Simulation summary

- WB2 (R-3m): r2SCAN mean Bader charge on tungsten atoms 1.07 e, mean Bader charge on boron atoms -0.53 e